Calculated properties

Q: What does GLLB-SC give for CaPbSe2 (space group R-3m)?
A: The CBM effective mass is 0.26 m₀.

Task: estimate the rev-vdW-DF2 result for ordered Cd₀.₈Zn₀.₂Te (space group I4̄m2).
Answer: CBM effective mass 0.05 m₀

Q: What does MS1 give for TiSi₅C₆ (space group R3)?
A: The CBM effective mass is 0.68 m₀.

Task: estimate the DFT (LDA) result for Rb₂NaInI₄ (space group P2/m).
Answer: CBM effective mass 0.51 m₀